Zn2GeSe4 (space group I-4), (103) surface
functional: r2SCAN+rVV10
surface energy σ: 0.66 J/m2

Mg3 Mn1 Te4 (space group P-4m2, No. 115)
functional: Boltzmann equation in r2SCAN
remark: without scattering by spins
ratio of largest to smallest principal lattice thermal conductivity at 300 K from the phonon Boltzmann equation at the r²SCAN level: 1.02
lowest principal lattice thermal conductivity at 300 K from the phonon Boltzmann equation with r2SCAN force constants: 12.02 W/m-K
average lattice thermal conductivity at 300 K (r2SCAN): 12.18 W/m-K

Co2 Sc5 (space group C2/c, No. 15)
functional: linear response in r2SCAN
λe-ph: 0.76

Ba2 Mg2 Sb3 (space group C2/m, No. 12)
functional: r2SCAN+rVV10
average volume per atom: 34.0 Å3/atom

Ir3 Ni2 Sr1 (space group P6/mmm, No. 191)
functional: GGA-PBEsol
shear modulus of elasticity: 89 GPa
elastic modulus: 233 GPa

Al2Ge2O7 (space group C2/c), temperature: 300, mass of: O, mass: 73.0
functional: Boltzmann equation in the hybrid HSE06, with O's mass set to 73
orientationally averaged κph at T = 300 K from the BTE with HSE06 force constants and an artificial mass for one element: 6.56 W/m-K
largest principal value of the HSE06 BTE lattice thermal conductivity tensor at 300 K after mass substitution on one element: 7.06 W/m-K
lattice thermal conductivity along the least conductive direction at 300 K (BTE, HSE06, atomic mass of one element changed): 6.07 W/m-K
HSE06 BTE anisotropy factor of κ_lat (max/min over directions) at T = 300 K with the mass of one atomic species changed: 1.16
average κL without isotope scattering at 300 K (HSE06 BTE, one element's mass modified): 6.60 W/m-K
average fractional linewidth Γ/ω at T = 300 K from the HSE06 phonon BTE with a fictitious mass for one atomic species: 1.12 %

Hf2 N3 Y1 (space group P-3m1, No. 164)
functional: r²SCAN
average volume per atom: 12.4 Å3/atom

Er3 In1 N1 (space group Pm-3m, No. 221)
functional: GGA-PBEsol
shear modulus of elasticity: 75 GPa
elastic modulus: 180 GPa

Ag2 Ca1 K1 Te4 (space group I4mm, No. 107)
functional: r2SCAN+rVV10
calculated density: 5.86 g/cm^3
energy relative to competing phases: 18 meV/atom
atomisation energy per atom: 3.21 eV/atom
electronic density of states at the Fermi level N(EF): 0.24 per eV per atom

Nd2O2(CN2) (space group P-3m1)
functional: r²SCAN
remark: 4f moments left out
total magnetic moment per atom: 0.00 μB/atom

aragonite-type praseodymium borate
functional: r2SCAN+rVV10
E_f: -3.34 eV/atom

ordered Mg0.75Hg0.25O (space group Pmn21, No. 31)
functional: AMSET without the carriers' screening of phonons (r2SCAN's bands fitted to HSE06's, with spin-orbit coupling)
μp at 900 K from AMSET: 1 cm2/V·s
peak thermoelectric power factor (PF) for holes calculated with AMSET at 900 K: 3.9 μW/(cm K²)
Seebeck coefficient calculated with AMSET at 900 K and a hole concentration of 10¹⁹ cm⁻³: 609 μV K⁻¹
p-type zT_max at 900 K for an assumed κ_lat: 0.33
AMSET hole mobility along the second-best axis at 900 K: 0.0 cm2/V·s
polar optical phonon scattering rate of holes in the pure crystal at 900 K: 923.1 per ps

lithium zirconium nitride (space group P-3m1, No. 164)
functional: rev-vdW-DF2
calculated density: 4.38 g/cm^3
energy relative to competing phases: -112 meV/atom

Ag1 Mn3 (space group Pm-3m, No. 221)
functional: r²SCAN
E_f: 0.08 eV/atom

Cu3 Hf1 Te4 (space group P-43m, No. 215)
functional: r2SCAN+rVV10
average volume per atom: 25.9 Å3/atom

BaPbSi2O6 (space group P21)
functional: r²SCAN
remark: without LO-TO splitting
highest-frequency Γ mode without LO–TO splitting: 1058 cm⁻¹